Computed values

When an O atom (bonded to 2 Ga and 1 Zn; 3.30 Å from the defect) at interstitial H (charge +1; as a hydroxyl; nearest metals Zn at 2.2 Å, Zn at 2.4 Å, In at 2.5 Å, Ga at 2.7 Å and Ga at 2.8 Å) in glassy InGaZnO4 is calculated with LAK on r2SCAN geometries (remark: such values missed their lab check; a learned potential made the glass), the oxygen-17 quadrupolar coupling C_Q is 6.01 MHz.
We ran rev-vdW-DF2 on ZnF_ads → Zn_ads + F_ads on the (0001) surface of ruthenium and found that its Zn-F bond length in the transition state (breaking bond) is 2.58 Å, its magnitude of the TS imaginary frequency with the slab atoms held fixed is 50 1/cm, its total net Bader charge of the adsorbed species in the TS geometry is -0.36 e and its ZPE correction to the forward barrier is -0.02 eV.
When Ir(cyclo[C(CH2)CHCHCHCH])(cod) adsorbed on Ir(211) (cod: 1,5-cyclooctadiene) is calculated with r2SCAN+rVV10//rev-vdW-DF2 (remark: the same calculation in rev-vdW-DF2 missed its lab check), the formation energy, ΔE_form, using solid Ir, CH4 gas and H2 gas as references is 11.22 eV.
We ran r2SCAN+rVV10 on HfCp(NMe2)3 adsorbed on β-Si3N4(0001) with 6.0 OH and 6.0 NH per nm² (coverage 0.67 per nm², intact) (remark: the surface is metastable, as it has a lower form; at best metastable, as a reacted form is lower in r2SCAN+rVV10) and found that its adsorption-induced deformation energy of the surface is 0.42 eV, its distortion energy of the adsorbate, E_dist,ads is 0.20 eV, its interaction energy of the deformed adsorbate and surface is -1.63 eV and its nonlocal dispersion contribution to the adsorption energy is -0.62 eV.
We ran transition-state theory on RPBE with r2SCAN+rVV10's prefactor on a lone copper adatom at an A step on Cu(111) whose edge has silicon in every second site (remark: the same calculation in r2SCAN+rVV10 missed its lab check on barriers; the added element's arrangement is assumed) and found that its Γ_hop per path for step descent at 25 °C is 4e+09 s⁻¹, its Γ_hop per path for step descent at 100 °C is 1.4e+10 s⁻¹ and its Γ_hop per path for step descent at 250 °C is 5.9e+10 s⁻¹.
We ran DFT-r2SCAN on an O atom (bonded to 3 In; to 3 In and 1 Zn without the defect; 3.31 Å from the defect) at interstitial H (charge -1; as H on metal; nearest metals In at 1.8 Å, In at 2.0 Å, Ga at 3.2 Å, In at 3.3 Å and Zn at 3.5 Å) in a-InGaZnO (In:Ga:Zn = 10:1:1) (remark: not checked against measurements; a learned potential made the glass; usually not the lowest form at this charge; without the cell's charged background, about 0.2 eV higher per unit of positive charge; with the core hole its sign may differ) and found that its O 1s binding energy shift in the initial-state approximation, relative to the O mean in the pristine film is -0.14 eV and its ΔEB(O 1s, initial state) with respect to the same site in the defect-free cell is -0.24 eV.
When the gas-phase reaction MoCl5 + Si(OOH)(OSiH3)3 → Mo(OOSi(OSiH3)3)Cl4 + HCl (second reactant: a molecular model of a hydroperoxide; surface modeled: silica) is calculated with ωB97X-D3(BJ), the length of the newly formed H–Cl bond in the second product is 1.28 Å and the H–Cl Mayer bond order in the second product (new bond) is 0.99.
We ran r2SCAN+rVV10 on HfO2/Si(001) interface with a nearby oxygen vacancy (0.3 Å into the amorphous HfO2 from interface 1, the upper (001) face of Si against HfO2, total charge 0, reaction: among the atoms of the O vacancy + H2, a step that breaks Si-H, Si-H and O-Hf and forms Si-H and Si-H) (remark: one path at one site in one model; not checked against measurements) and found that its initial-state energy on the reaction path, measured from the bare neutral site and isolated H2 is -0.16 eV and its final-state energy relative to the isolated neutral site and gas-phase H2 is 0.15 eV.
We ran PBEsol on r2SCAN+rVV10 geometries on Al-doped rutile TiO2 with 2 Al replacing Ti and 1 O vacancy per 12 formula units (lowest arrangement found, stress-free, space group Pm, the ideal rutile cell's axes a ≤ b) (remark: this method missed its lab check) and found that its high-frequency dielectric constant along a is 6.14, its ε∞ (E ∥ b) is 6.14 and its ε∞ along c is 7.40.
When the gas-phase reaction BH3 + H2O → BH2(OH) + H2 is calculated with transition-state theory on PBE0-D3(BJ) (remark: not checked against measurements; the barrier from the reactants' complex may be much higher), the log10 of the pseudo-first-order rate coefficient (s⁻¹) at 200 °C under 100 Pa of the co-reactant is 1.3, the log10 of the pseudo-first-order rate coefficient (s⁻¹) at 300 °C under 100 Pa of the co-reactant is 1.6 and the log10 of the pseudo-first-order rate coefficient (s⁻¹) at 400 °C under 100 Pa of the co-reactant is 1.9.
When As_N–V_Ga in wurtzite GaN in P63mc (net spin 1 μB at charge 0 and 0 μB at charge -1) is calculated with DD-r2SCAN (remark: the same atoms are lower as another defect; it has rearranged away from the named sites; the carrier changes its orbital on the way; one vibration describes it poorly; one charge is never the lowest (negative U); such barriers missed their lab check, and real ones can be far lower), the Marcus electron-capture barrier, q = 0 is 0.08 eV.
We ran rev-vdW-DF2 on OH adsorbed on O-precovered Rh(111) with 11.9 O atoms per nm² (1.01 nm² cell) and found that its shortest O–Rh bond length between adsorbate and surface is 2.09 Å and its intramolecular O–H bond length of the adsorbed species is 0.98 Å.